First-principles data

r2SCAN with half a core hole gives an O atom (neighbours Ga at 1.82 Å (which has 4 O), Zn at 1.90 Å (4 O), Zn at 1.94 Å (4 O)) in a-InGaZnO4 obtained at a quenching rate of 3 K ps⁻¹ (undefected host, quenched structure no. 7, broadening width 1 eV, energies corrected to reproduce the experimental peak in ZnO) (remark: not checked against measurements; a learned potential made the glass) a peak cross-section of the O K-edge absorption (1st of 3 peaks) of 1.01 Mb, a peak cross-section of the O K-edge absorption (2nd of 3 peaks) of 1.09 Mb and a peak cross-section of the O K-edge absorption (3rd of 3 peaks) of 0.65 Mb.
RPBE//r2SCAN+rVV10 gives the reaction N-H* + Ta(NMe2)5 → N-Ta(NMe2)4* + HNMe2 (first ligand exchange) on TiN(111) terminated by a full NH layer at the next N lattice sites (surface cell area 0.93 nm²) (remark: r2SCAN+rVV10 missed its lab check on barriers; crowded by its periodic images; includes a rearrangement after desorption; the path was followed in a higher electronic state) an overall barrier (largest rise from any state to a later one, desorption included) of 4.45 eV.
HSE06 on r2SCAN geometries gives an O atom (bonded to 2 In and 2 Zn; 3.72 Å from the defect) at an O vacancy holding one H (charge +1; as H on metal; the missing O was bonded to 2 In and 2 Zn; nearest metals Zn at 1.9 Å, Zn at 2.0 Å, In at 2.2 Å, In at 2.4 Å and Ga at 3.3 Å) in amorphous oxide with a metal composition of In:Ga:Zn = 5:1:3 (remark: such values missed their lab check; a learned potential made the glass) a quadrupole coupling C_Q of ¹⁷O of -1.85 MHz.
r2SCAN gives an O atom (bonded to 3 In; 3.75 Å from the defect) at interstitial H (charge -1; as a hydroxyl; nearest metals Zn at 2.4 Å, Zn at 2.5 Å, Zn at 2.5 Å, Zn at 2.5 Å and In at 3.1 Å) in amorphous oxide of In and Zn in the atomic ratio 1:2 (remark: not checked against measurements; a learned potential made the glass; it may ionize in a larger cell; metals trap two of the electrons, and in HSE06 such forms are almost never as stable as charge +1; includes a lasting rearrangement of the glass; without the cell's charged background, about 0.2 eV higher per unit of positive charge; with the core hole its sign may differ) an initial-state O 1s binding-energy shift (relative to its element's mean in the defect-free film) of -0.22 eV and an initial-state O 1s binding-energy shift (relative to the same atom without the defect) of 0.04 eV.
r2SCAN-D4/SMD//B3LYP-D4 predicts that the aqueous cleavage of the W-O bond of WO2(OH)-OWO2OH (a cluster model of WO3) by H3PO4 (4 further explicit waters, etchant at 1 mol/L, a path on which the metal first binds the new group) (remark: this method missed its lab check; includes the metal's uptake of water; the metal may hold too few waters; forms with a further bridge, which can be much lower, were left out) has a Gibbs energy of the fourth transition state relative to the separated reactants (W-O breaks, 25 °C) of -13.6 kJ/mol and a Gibbs energy of the product complex relative to the separated reactants (25 °C) of -36.8 kJ/mol.
HSE06 gives Rh in an interstitial position (Rh_i) in alpha-Al2O3 (Q = +1, S = 1, ~S6) a net spin on all the Al atoms of -0.02 electrons, a net spin on all the O atoms of 0.51 electrons and a net spin on all the Rh atoms of 1.51 electrons.
HSE06 on r2SCAN geometries predicts that an O atom (bonded to 4 In; 3.70 Å from the defect) at interstitial H (charge +1; as a hydroxyl; nearest metals Ga at 2.2 Å, Ga at 2.5 Å, In at 2.7 Å, In at 2.8 Å and Ga at 2.8 Å) in amorphous oxide of In and Ga in the atomic ratio 2:1 (remark: such values missed their lab check; a learned potential made the glass) has a quadrupole coupling C_Q of ¹⁷O of 2.20 MHz.
RPBE on r2SCAN geometries predicts that an Sb atom inserted into amorphous MoN (optimized from starting points in the largest free-volume pockets, avg. over sites) (remark: the same calculation in r2SCAN missed its lab check; a learned potential made the glass; some hops end in hardly any well; an estimate, as the glass settled further at some sites; single hops understate the barrier to diffusion) has a solution energy at the easiest hop's saddle (against bulk Sb) of 4.30 eV.